When SrPtAuIn [R3m, #160] is calculated with DFT (r2SCAN), the resistivity from phonons at 300 K (in the basal plane) is 12.23 μΩ cm, the resistivity from phonons at 300 K (along c) is 53.84 μΩ cm, the electron-phonon coupling constant λ is 0.462 and the electrons' mean free path at 300 K is 8.493 nm.